Calculated properties

Q³ α-cristobalite SiO2(101) surface (4.9 SiOH nm⁻²), gain peak (mostly the O-H stretch of weakly hydrogen-bonded OH bonded to Si) in the infrared difference spectrum (after less before, reacting groups only, field normal to the surface, 20 cm-1 line width) of the step O-HfCl3* + MeNH2 → O-HfCl2(NHMe)* + HCl (earlier: HfCl4 binds at O-H and loses Cl as HCl), 1.6 nm² cell by r²SCAN+rVV10 (remark: not checked against measurements; the product may have lower forms) -> height-matched single-line IR intensity gained per simulation cell 68 km/mol
4H-silicon carbide, F interstitial complexed with a Si antisite on the C site, on the quasi-cubic site of C, net spin 1 μB at charge +2 and 0 μB at charge +1, in a metastable form at charge +2 by HISS (remark: one charge is never the lowest (negative U); one vibration describes it poorly; such values missed their lab check) -> Huang–Rhys factor in charge state +2, starting from the geometry of charge state +1 13, effective phonon energy ħΩ in charge state +2, along the +2/+1 configuration coordinate 34 meV, Huang–Rhys factor in charge state +1, starting from the geometry of charge state +2 15, effective phonon energy ħΩ in charge state +1, along the +2/+1 configuration coordinate 35 meV, PL band width W(0 K) for electron capture by the +2 state 0.27 eV
bare TiSi2 (001) substrate (C54 phase), surface Ti atom (bonded to 8 Si, and to Cl of the adsorbate; 0.1 Å above the adsorbate-free surface's top heavy atom; one of 3 alike) beside reacted WCl6 (split into Cl3W (on Si and Ti) and 3 × Cl (on Ti)), coverage 0.64 per nm² by r²SCAN ΔSCF on r²SCAN+rVV10 geometries (remark: its lab check passed, but had no case like this; the thin slab distorts; the surface is metastable, as it has a lower form; its calibration, in a metal, may not carry over; other products may be lower) -> BE(Ti 2p3/2) relative to the Fermi edge with single-line experimental calibration 454.25 eV
initially clean Ag(100) after adsorption of 24.1 F atoms per nm², 1.33 nm² cell by r²SCAN+rVV10 (remark: a rebuilt layer, which a real surface needn't reach) -> Bader charge before modification (mean), lifted surface Ag bonded to 3 added F 0.00 e, mean Bader charge after the modification, lifted surface Ag bonded to 3 F of the added atoms 0.48 e, pre-modification mean bond distance of intact back bonds to Ag for lifted surface Ag coordinated by 3 added F 2.873 Å, avg. d(Ag–Ag) of intact backbonds after modification (lifted surface Ag bound to 3 added F) 2.916 Å
amorphous Ga-Zn oxide (Ga:Zn = 1:5), Zn atom (neighbours O at 1.90, 1.94 and 2.01 Å; nearest metal Ga at 2.86 Å; 1.89 Å from the defect) at an O vacancy holding one H (charge 0; as H on metal; the missing O was bonded to 1 Ga and 2 Zn; nearest metals Ga at 1.6 Å, Zn at 1.9 Å, Zn at 1.9 Å, Zn at 2.9 Å and Ga at 3.2 Å) by r2SCAN (remark: not checked against measurements; a learned potential made the glass; it may ionize in a larger cell; the isotropic part lacks core polarization; this form is never the stable one in HSE06) -> isotropic HFCC of ⁶⁷Zn 122 MHz, smallest-magnitude principal value of the ⁶⁷Zn hyperfine tensor 113 MHz, ⁶⁷Zn HFC tensor principal value of intermediate magnitude 116 MHz, largest-magnitude principal component of the zinc-67 hyperfine interaction 136 MHz
amorphous In-Ga-Zn oxide (In:Ga:Zn = 2:3:1), O atom (bonded to 2 In and 1 Ga; 3.67 Å from the defect) at an O vacancy (charge 0; the missing O was bonded to 2 Ga and 1 Zn; nearest metals Ga at 1.6 Å, Ga at 1.7 Å, Zn at 2.7 Å, Ga at 3.4 Å and Zn at 3.5 Å) by HSE06 on r²SCAN geometries (remark: such values missed their lab check; a learned potential made the glass) -> ¹⁷O quadrupole coupling constant (C_Q) 5.33 MHz
sphalerite-type cadmium telluride, Cd monovacancy, net spin 0 μB at charge 0 and 1 μB at charge -1 by DD-r²SCAN (remark: one charge is never the lowest (negative U)) -> (-1/0) level relative to the valence band maximum 0.60 eV, (-1/0) level's depth below the conduction band minimum 1.20 eV
InAl3As4 [P-43m], F on As's site, an ordered alloy, in the growth that favours it most, with chemical potentials relative to the elements of -5.01 eV for F and -0.78 eV for As by r²SCAN with HSE06 band edges (remark: an unsure finite-size correction; not checked against measurements) -> defect formation energy at the valence band maximum (q = -3) 9.29 eV, defect formation energy at the valence band maximum (q = -4) 11.91 eV
Hf-alloyed SrZrO3 perovskite with 4 Hf on the Zr sublattice per 8 formula units, one quasi-random cell, stress-free, space group P-1, pseudocubic axes a ≤ b ≤ c by r²SCAN+rVV10 (remark: this method missed its lab check) -> frequency of the soft mode polarized along a 135 cm⁻¹, wavenumber of the soft transverse optical phonon polarised along b 143 cm⁻¹, frequency of the c-polarised soft phonon 214 cm⁻¹, proportion of the ionic dielectric response along a arising from the soft phonon 0.14, fractional soft-mode contribution to ε_ion along b 0.12, relative contribution of the soft mode to the lattice dielectric constant along c 0.18
β-gallium oxide [C2/m, monoclinic], interstitial O complexed with a Ti atom occupying a Ga lattice site, charge -1, on the Ga site with 6 O at 1.94 to 2.07 Å by r2SCAN -> Bader charge on a single Ga atom at 2.8 Å from the defect centre 1.91 e, Bader charge on a single O atom at 3.0 Å from the defect centre -1.27 e, average net Bader charge of 2 oxygen atoms at a distance of 3.1 Å from the defect centre -1.31 e, Bader charge on a single Ga atom at 3.5 Å from the defect centre 2.00 e, average net Bader charge of 2 oxygen atoms at a distance of 3.5 Å from the defect centre -1.31 e, Bader charge on a single Ga atom at 3.9 Å from the defect centre 1.99 e
zinc-blende indium phosphide, Se atom occupying a P lattice site complexed with a Cd atom occupying an In lattice site, charge 0 by r2SCAN (remark: such values missed their lab check, which had only other elements; one k-point can split like atoms by about 0.3 eV) -> initial-state P 2p core-level binding-energy shift relative to the perfect crystal, averaged over 3 atoms 3.2 Å from the defect center -0.27 eV, initial-state In 3d core-level binding-energy shift relative to the perfect crystal, averaged over 3 atoms 3.4 Å from the defect center 0.32 eV, initial-state In 3d core-level binding-energy shift relative to the perfect crystal, averaged over 5 atoms 4.4 Å from the defect center -0.08 eV, initial-state In 3d core-level binding-energy shift relative to the perfect crystal, averaged over 3 atoms 5.2 Å from the defect center -0.11 eV
amorphous In-Zn-O with In:Zn = 2:1, O atom (bonded to 2 In and 2 Zn; 2.61 Å from the defect) at interstitial H (charge -1; as H on metal; nearest metals In at 1.8 Å, In at 2.1 Å, In at 2.4 Å, Zn at 3.0 Å and Zn at 3.1 Å) by r2SCAN (remark: such values missed their lab check; a learned potential made the glass; usually not the lowest form at this charge) -> ¹⁷O quadrupole coupling constant (C_Q) 2.70 MHz, electric field gradient asymmetry parameter 0.45